Calculated properties

## MgHg2S3 [Cc, #9], +1.2% uniaxial strain along [010]
MACE-MPA-0 (machine-learned potential) results
strain energy per atom: 0.547 meV atom⁻¹
longitudinal stress in uniaxial tension (+) or compression (−): 0.568 GPa

## Ba2ReH7 [Cm, #8], +1.6% biaxial strain in the (001) plane
r2SCAN results
strain energy per atom: 1.776 meV atom⁻¹
mean biaxial stress (tension positive): 1.227 GPa

## NiO2F2 [P-1], +2.4% uniaxial strain along [010], other dimensions held
r²SCAN+rVV10 results
strain energy per atom: 1.999 meV atom⁻¹
longitudinal stress in uniaxial tension (+) or compression (−): 2.446 GPa

## B1 strontia, -2.4% biaxial strain in the (110) plane
PBEsol results
strain energy per atom: 12.54 meV atom⁻¹
mean biaxial stress (tension positive): -4.931 GPa

## Cd2HgZnSe3S [Pmm2], +2.4% biaxial strain in the (001) plane, other dimensions held
Stillinger-Weber (force field) results
strain energy per atom: 12.05 meV atom⁻¹
mean biaxial stress (tension positive): 2.988 GPa

## 15R-zinc(II) sulfide, +3.6% uniaxial strain along [11-20]
Stillinger-Weber (force field) results
strain energy per atom: 5.095 meV atom⁻¹
longitudinal stress in uniaxial tension (+) or compression (−): 2.641 GPa

## CsRbGeCl4 [I4mm, #107], +2% uniaxial strain along [110]
PET-MAD-S 1.6 (machine-learned potential) results
strain energy per atom: 0.875 meV atom⁻¹
longitudinal stress in uniaxial tension (+) or compression (−): 0.423 GPa

## Bi3SbS4Br4 [P1, #1], +1.2% biaxial strain in the (100) plane
LDA results
strain energy per atom: 1.388 meV atom⁻¹
mean biaxial stress (tension positive): 0.699 GPa

## NiCu2In4 [R-3m, #166], +2% biaxial strain in the (0001) plane
PBEsol results
remark: doubtful
strain energy per atom: 4.131 meV atom⁻¹

## chalcopyrite-type zinc tin antimonide, +0.75% biaxial strain in the (110) plane
optB88-vdW results
strain energy per atom: 0.850 meV atom⁻¹
mean biaxial stress (tension positive): 0.604 GPa

## wolframite-type nickel(II) tungstate, -0.75% biaxial strain in the (010) plane
MACE-MPA-0 (machine-learned potential) results
remark: not the ground state
strain energy per atom: 1.039 meV atom⁻¹
mean biaxial stress (tension positive): -1.988 GPa

## Ga2Al5P4Sb3 [R3m, #160], +4.5% biaxial strain in the (11-20) plane, other dimensions held
HSE06 results
strain energy per atom: 48.57 meV atom⁻¹
mean biaxial stress (tension positive): 6.574 GPa

## Mg2Cd3SeTe4 [R3m], +2.4% biaxial strain in the (10-10) plane, other dimensions held
PBEsol results
strain energy per atom: 10.22 meV atom⁻¹
mean biaxial stress (tension positive): 1.998 GPa

## Al2BAs3 [P3m1, #156], +2% biaxial strain in the (0001) plane
PBEsol+D3 results
strain energy per atom: 7.921 meV atom⁻¹
mean biaxial stress (tension positive): 3.219 GPa

## delafossite LaCuO2 [R-3m, #166], +1.2% biaxial strain in the (0001) plane
r2SCAN results
strain energy per atom: 2.743 meV atom⁻¹
mean biaxial stress (tension positive): 1.996 GPa

## dimagnesium tricarbide [Pnnm, #58], -3.6% biaxial strain in the (001) plane
BEEF-vdW results
strain energy per atom: 20.50 meV atom⁻¹
mean biaxial stress (tension positive): -6.922 GPa

## silver aluminum disulfide [P3m1, #156], +0.5% biaxial strain in the (10-10) plane
PBEsol results
strain energy per atom: 0.462 meV atom⁻¹
mean biaxial stress (tension positive): 0.886 GPa

## Sr2Ca4TeSe5 [C2, #5], +1.12% shear strain between [100] and [010]
PBEsol results
strain energy per atom: 0.327 meV atom⁻¹
stress in shear: 0.337 GPa

## GaBr2I [P63/mmc], -1% biaxial strain in the (11-20) plane
LDA results
remark: doubtful: it relaxed to a cell whose proportions differ from the given one's by over 8%
strain energy per atom: 0.605 meV atom⁻¹
mean biaxial stress (tension positive): -0.245 GPa

## RuAsP [Pmn21, #31], +3% biaxial strain in the (001) plane, other dimensions held
PBEsol results
strain energy per atom: 35.99 meV atom⁻¹
mean biaxial stress (tension positive): 11.67 GPa

## MgHg2ZnTe4 [P3m1], +2.25% shear strain between [11-20] and [0001]
r2SCAN results
strain energy per atom: 0.656 meV atom⁻¹
stress in shear: 0.281 GPa

## ordered In0.8Al0.2P0.8Sb0.2 [Imm2, #44], -0.75% uniaxial strain along [010]
PET-OMAD-S (machine-learned potential) results
strain energy per atom: 0.297 meV atom⁻¹
longitudinal stress in uniaxial tension (+) or compression (−): -0.506 GPa

## Sr2Mg3O5 [Immm], +1.6% uniaxial strain along [001], other dimensions held
PBEsol results
strain energy per atom: 2.295 meV atom⁻¹
longitudinal stress in uniaxial tension (+) or compression (−): 3.504 GPa

## RbAg3Te2 [P-3m1, #164], +1.6% biaxial strain in the (0001) plane
r²SCAN+D4 results
strain energy per atom: 1.292 meV atom⁻¹
mean biaxial stress (tension positive): 0.353 GPa

## beryllium peroxide [Pa-3, #205], +2% biaxial strain in the (001) plane
r2SCAN results
strain energy per atom: 5.513 meV atom⁻¹
mean biaxial stress (tension positive): 6.451 GPa

## ScPdNi4 [F-43m], -3% uniaxial strain along [110]
SevenNet-0 (machine-learned potential) results
strain energy per atom: 5.316 meV atom⁻¹
longitudinal stress in uniaxial tension (+) or compression (−): -4.487 GPa

## ordered Mg0.4Cd0.6S0.8Se0.2 [Imm2, #44], +0.75% biaxial strain in the (001) plane
BLYP results
strain energy per atom: 0.334 meV atom⁻¹
mean biaxial stress (tension positive): 0.356 GPa

## polar orthorhombic zirconium oxide, +3.6% shear strain between [001] and [010]
PBEsol results
strain energy per atom: 3.726 meV atom⁻¹
stress in shear: 2.947 GPa

## ordered Mg0.5Zn0.5O [P-6m2, #187], +2.4% uniaxial strain along [1-100], other dimensions held
rigid-ion Morse (force field) results
strain energy per atom: 3.607 meV atom⁻¹
longitudinal stress in uniaxial tension (+) or compression (−): 4.293 GPa

## HfSnO4 [I-4m2, #119], +1.6% biaxial strain in the (110) plane
PBEsol results
strain energy per atom: 3.684 meV atom⁻¹
mean biaxial stress (tension positive): 2.786 GPa

## In4Al2AsSb5 [P3m1, #156], +2% biaxial strain in the (0001) plane
PBEsol results
strain energy per atom: 7.549 meV atom⁻¹
mean biaxial stress (tension positive): 1.842 GPa

## rock-salt magnesium telluride, +1.5% biaxial strain in the (001) plane
PET-OMat-S (machine-learned potential) results
strain energy per atom: 3.560 meV atom⁻¹
mean biaxial stress (tension positive): 1.368 GPa